| Compound | Space group | Theory | Nearest neighbours (Ir–Al) [Å] | Nearest neighbours (Ti–Ir) [Å] |
|---|---|---|---|---|
| Ti13Ir8Al9 | R3m | DFT-r2SCAN | 2.50 | 2.54 |